With r²SCAN+rVV10, we obtain for Cs2CaMgSb2 (cesium calcium magnesium antimonide) (No. 115) an electron effective mass of 0.27 m₀.